Computed values

Q: What does LAK on r2SCAN geometries give for a Ga atom (bonded to 4 O; 2.93 Å from the defect) at interstitial H (charge -1; as a hydroxyl; nearest metals In at 2.5 Å, Zn at 2.5 Å, In at 2.8 Å, Ga at 2.9 Å and In at 3.0 Å) in low-density amorphous InGaZnO₄ (4.75 g/cm³) (remark: such values missed their lab check; a learned potential made the glass; metals trap two of the electrons, and in HSE06 such forms are almost never as stable as charge +1)?
A: The C_Q (e²qQ/h) of ⁷¹Ga is 12.3 MHz.